CaBi2HfO6 (R3) (at 6 GPa) was studied in HSE06+BSE, where its refractive index n at 589 nm with electron-hole interaction equals 2.584.